Computed values

When rhombohedral WInTl$_2$O$_3$F$_3$ (R3) is calculated with r2SCANh (remark: doubtful: it includes the strain energy of another functional's geometry), the alloy formation enthalpy from the R3 parent compounds Tl$_3$WO$_3$F$_3$ and In$_3$WO$_3$F$_3$ is -2.802 meV/atom.